Relaxed structures from a DFT study of N2O adsorbed on hydroxylated rutile SnO2(110), with 4.7 terminal OH and 4.7 bridging OH per nm²

They can include metastable forms and reference structures, such as a clean host or a free molecule. Learned potentials proposed many of the starting structures, and made any amorphous part.

A slab (H24N2O109Sn48), relaxed in r2SCAN+rVV10 with the first 90 atoms held:
183
Lattice="11.7086 0 0 4.0184 10.9974 0 0 0 32" pbc="T T F"
H 0.828 0.143 5.003
H 3.453 1.976 5.006
H 6.062 3.806 5
H 8.692 5.643 5.003
H 11.317 7.475 5.007
H 13.927 9.304 5.001
O 2.922 1.295 5.444
O 5.537 3.125 5.444
O 8.164 4.962 5.444
O 10.786 6.794 5.445
O 13.402 8.622 5.445
O 4.319 10.459 5.444
H 6.565 1.755 5.693
H 9.187 3.588 5.692
H 11.807 5.422 5.694
H 2.718 7.256 5.695
H 5.341 9.089 5.694
H 7.963 10.921 5.693
O 7.095 1.01 6.107
O 9.716 2.843 6.107
O 12.337 4.676 6.109
O 3.249 6.51 6.108
O 5.871 8.343 6.108
O 8.492 10.176 6.108
O 9.669 0.12 7.24
O 12.29 1.953 7.241
O 3.202 3.786 7.242
O 5.824 5.619 7.24
O 8.445 7.452 7.241
O 11.066 9.284 7.242
Sn 2.659 1.777 7.392
Sn 5.279 3.61 7.392
Sn 7.901 5.443 7.391
Sn 10.522 7.275 7.392
Sn 13.143 9.109 7.392
Sn 4.056 10.942 7.392
Sn 8.5 1.793 7.465
Sn 11.122 3.626 7.466
Sn 2.034 5.459 7.466
Sn 4.655 7.292 7.465
Sn 7.277 9.125 7.465
Sn 9.898 10.958 7.466
O 4.719 1.633 7.638
O 7.339 3.466 7.635
O 9.961 5.299 7.638
O 12.582 7.132 7.638
O 3.494 8.965 7.635
O 6.116 10.798 7.637
O 7.262 0.776 8.745
O 9.883 2.609 8.745
O 12.504 4.442 8.746
O 3.417 6.274 8.745
O 6.038 8.107 8.745
O 8.659 9.94 8.746
O 11.658 0.071 9.449
O 2.571 1.904 9.449
O 5.192 3.738 9.449
O 7.813 5.571 9.449
O 10.434 7.403 9.45
O 13.056 9.236 9.45
Sn 1.314 0.911 10.747
O 5.114 1.058 10.712
Sn 3.936 2.744 10.747
O 7.735 2.891 10.712
Sn 6.556 4.577 10.747
O 10.356 4.724 10.713
Sn 9.178 6.41 10.747
O 12.977 6.557 10.713
Sn 11.799 8.243 10.747
O 3.89 8.39 10.713
Sn 14.42 10.076 10.748
O 6.511 10.223 10.714
Sn 7.173 0.904 10.802
Sn 9.794 2.737 10.802
Sn 12.415 4.57 10.802
Sn 3.328 6.403 10.802
Sn 5.949 8.236 10.802
Sn 8.57 10.069 10.803
O 9.226 0.759 10.857
O 11.847 2.592 10.857
O 2.76 4.425 10.857
O 5.381 6.258 10.858
O 8.002 8.091 10.858
O 10.623 9.924 10.857
O 2.657 1.782 12.054
O 5.278 3.615 12.054
O 7.899 5.448 12.054
O 10.52 7.28 12.055
O 13.141 9.114 12.055
O 4.054 10.947 12.054
O 7.123 0.977 12.848
O 9.743 2.809 12.847
O 12.366 4.642 12.847
O 3.278 6.475 12.848
O 5.899 8.308 12.849
O 8.519 10.14 12.848
O 9.642 0.165 14.044
O 12.262 1.997 14.044
O 3.176 3.832 14.045
O 5.796 5.663 14.044
O 8.417 7.497 14.044
O 11.04 9.33 14.045
Sn 11.694 0.019 14.102
Sn 2.607 1.853 14.1
Sn 5.229 3.686 14.101
Sn 7.849 5.519 14.099
Sn 10.47 7.352 14.099
Sn 13.092 9.185 14.101
Sn 5.845 0.013 14.153
O 4.666 1.7 14.19
Sn 8.466 1.846 14.155
O 7.287 3.532 14.19
Sn 11.086 3.678 14.152
O 9.908 5.364 14.191
Sn 13.709 5.513 14.155
O 12.53 7.198 14.188
Sn 4.622 7.345 14.154
O 3.443 9.031 14.192
Sn 7.241 9.177 14.158
O 6.063 10.863 14.19
O 12.453 4.512 15.447
O 7.211 0.85 15.451
O 9.832 2.684 15.453
O 3.367 6.354 15.454
O 5.984 8.18 15.456
O 8.608 10.017 15.451
O 11.605 0.145 16.16
O 2.519 1.979 16.155
O 5.142 3.814 16.158
O 7.76 5.645 16.156
O 10.382 7.479 16.153
O 13.009 9.311 16.157
O 12.918 6.618 17.241
O 5.064 1.123 17.263
O 7.684 2.953 17.265
O 10.308 4.786 17.269
O 3.844 8.453 17.292
O 6.458 10.285 17.254
Sn 1.283 0.959 17.436
Sn 3.902 2.794 17.436
Sn 6.525 4.628 17.437
Sn 9.146 6.459 17.434
Sn 11.765 8.293 17.432
Sn 14.387 10.125 17.443
Sn 7.123 0.977 17.508
Sn 9.745 2.809 17.512
Sn 12.367 4.641 17.502
Sn 3.271 6.478 17.511
Sn 5.904 8.307 17.515
Sn 8.519 10.142 17.508
O 2.734 4.465 17.65
O 7.981 8.132 17.649
O 9.199 0.801 17.665
O 11.822 2.634 17.664
O 5.349 6.299 17.682
O 10.597 9.967 17.659
O 2.688 1.742 18.793
O 5.315 3.572 18.797
O 7.933 5.409 18.791
O 10.55 7.245 18.791
O 13.169 9.071 18.794
O 4.085 10.91 18.8
H 3.222 0.996 19.204
H 5.847 2.818 19.199
H 8.462 4.663 19.207
H 11.081 6.502 19.206
H 13.694 8.315 19.203
H 4.609 10.172 19.226
O 12.133 5.147 19.45
O 6.856 1.462 19.457
O 9.481 3.289 19.459
O 2.926 6.908 19.457
O 5.709 8.827 19.46
O 8.25 10.621 19.454
H 2.297 6.253 19.803
H 6.327 0.781 19.898
H 8.95 2.608 19.896
H 11.653 4.458 19.928
H 7.684 9.951 19.868
H 5.379 8.096 19.999
N 5.501 5.972 21.074
O 3.689 4.56 21.233
N 4.614 5.282 21.151

A slab (H24N2O109Sn48), relaxed in r2SCAN+rVV10 with the first 90 atoms held:
183
Lattice="11.7086 0 0 4.0184 10.9974 0 0 0 32" pbc="T T F"
H 0.828 0.143 5.003
H 3.453 1.976 5.006
H 6.062 3.806 5
H 8.692 5.643 5.003
H 11.317 7.475 5.007
H 13.927 9.304 5.001
O 2.922 1.295 5.444
O 5.537 3.125 5.444
O 8.164 4.962 5.444
O 10.786 6.794 5.445
O 13.402 8.622 5.445
O 4.319 10.459 5.444
H 6.565 1.755 5.693
H 9.187 3.588 5.692
H 11.807 5.422 5.694
H 2.718 7.256 5.695
H 5.341 9.089 5.694
H 7.963 10.921 5.693
O 7.095 1.01 6.107
O 9.716 2.843 6.107
O 12.337 4.676 6.109
O 3.249 6.51 6.108
O 5.871 8.343 6.108
O 8.492 10.176 6.108
O 9.669 0.12 7.24
O 12.29 1.953 7.241
O 3.202 3.786 7.242
O 5.824 5.619 7.24
O 8.445 7.452 7.241
O 11.066 9.284 7.242
Sn 2.659 1.777 7.392
Sn 5.279 3.61 7.392
Sn 7.901 5.443 7.391
Sn 10.522 7.275 7.392
Sn 13.143 9.109 7.392
Sn 4.056 10.942 7.392
Sn 8.5 1.793 7.465
Sn 11.122 3.626 7.466
Sn 2.034 5.459 7.466
Sn 4.655 7.292 7.465
Sn 7.277 9.125 7.465
Sn 9.898 10.958 7.466
O 4.719 1.633 7.638
O 7.339 3.466 7.635
O 9.961 5.299 7.638
O 12.582 7.132 7.638
O 3.494 8.965 7.635
O 6.116 10.798 7.637
O 7.262 0.776 8.745
O 9.883 2.609 8.745
O 12.504 4.442 8.746
O 3.417 6.274 8.745
O 6.038 8.107 8.745
O 8.659 9.94 8.746
O 11.658 0.071 9.449
O 2.571 1.904 9.449
O 5.192 3.738 9.449
O 7.813 5.571 9.449
O 10.434 7.403 9.45
O 13.056 9.236 9.45
Sn 1.314 0.911 10.747
O 5.114 1.058 10.712
Sn 3.936 2.744 10.747
O 7.735 2.891 10.712
Sn 6.556 4.577 10.747
O 10.356 4.724 10.713
Sn 9.178 6.41 10.747
O 12.977 6.557 10.713
Sn 11.799 8.243 10.747
O 3.89 8.39 10.713
Sn 14.42 10.076 10.748
O 6.511 10.223 10.714
Sn 7.173 0.904 10.802
Sn 9.794 2.737 10.802
Sn 12.415 4.57 10.802
Sn 3.328 6.403 10.802
Sn 5.949 8.236 10.802
Sn 8.57 10.069 10.803
O 9.226 0.759 10.857
O 11.847 2.592 10.857
O 2.76 4.425 10.857
O 5.381 6.258 10.858
O 8.002 8.091 10.858
O 10.623 9.924 10.857
O 2.657 1.782 12.054
O 5.278 3.615 12.054
O 7.899 5.448 12.054
O 10.52 7.28 12.055
O 13.141 9.114 12.055
O 4.054 10.947 12.054
O 7.123 0.976 12.848
O 9.743 2.809 12.848
O 12.365 4.642 12.847
O 3.278 6.475 12.848
O 5.899 8.308 12.848
O 8.52 10.14 12.848
O 9.642 0.165 14.044
O 12.262 1.997 14.044
O 3.176 3.831 14.046
O 5.797 5.663 14.044
O 8.417 7.496 14.045
O 11.04 9.33 14.045
Sn 11.695 0.019 14.102
Sn 2.607 1.853 14.1
Sn 5.229 3.686 14.101
Sn 7.85 5.518 14.1
Sn 10.471 7.351 14.099
Sn 13.092 9.184 14.1
Sn 5.845 0.013 14.154
O 4.667 1.699 14.19
Sn 8.466 1.846 14.155
O 7.288 3.532 14.19
Sn 11.086 3.678 14.153
O 9.909 5.364 14.191
Sn 13.708 5.512 14.154
O 12.53 7.198 14.188
Sn 4.622 7.345 14.154
O 3.443 9.03 14.192
Sn 7.241 9.177 14.157
O 6.063 10.863 14.19
O 12.453 4.513 15.448
O 7.211 0.85 15.452
O 9.832 2.684 15.454
O 3.366 6.352 15.452
O 5.984 8.181 15.455
O 8.608 10.017 15.452
O 11.606 0.145 16.16
O 2.519 1.978 16.155
O 5.143 3.812 16.158
O 7.761 5.644 16.156
O 10.382 7.478 16.154
O 13.008 9.311 16.157
O 12.92 6.618 17.244
O 5.064 1.121 17.264
O 7.684 2.953 17.265
O 10.309 4.786 17.271
O 3.843 8.452 17.285
O 6.459 10.284 17.26
Sn 1.283 0.959 17.438
Sn 3.903 2.793 17.435
Sn 6.525 4.628 17.438
Sn 9.147 6.459 17.434
Sn 11.766 8.293 17.432
Sn 14.387 10.125 17.442
Sn 7.123 0.976 17.508
Sn 9.745 2.809 17.513
Sn 12.368 4.64 17.503
Sn 3.272 6.477 17.508
Sn 5.903 8.305 17.514
Sn 8.52 10.141 17.509
O 9.2 0.8 17.665
O 11.823 2.634 17.666
O 2.736 4.465 17.651
O 5.349 6.298 17.672
O 7.98 8.131 17.652
O 10.598 9.967 17.66
O 2.689 1.743 18.793
O 5.313 3.571 18.798
O 7.934 5.409 18.791
O 10.55 7.245 18.792
O 13.17 9.071 18.794
O 4.085 10.907 18.799
H 3.22 0.998 19.207
H 5.846 2.817 19.199
H 8.462 4.663 19.208
H 11.081 6.503 19.208
H 13.698 8.318 19.203
H 4.61 10.167 19.222
O 6.856 1.462 19.457
O 9.478 3.287 19.46
O 12.139 5.151 19.451
O 2.942 6.911 19.458
O 5.689 8.809 19.461
O 8.255 10.62 19.456
H 2.31 6.262 19.808
H 6.328 0.781 19.898
H 8.945 2.607 19.895
H 11.67 4.459 19.937
H 7.701 9.947 19.879
H 5.303 8.085 19.972
O 5.538 5.95 20.942
N 4.618 5.25 21.183
N 3.746 4.578 21.412
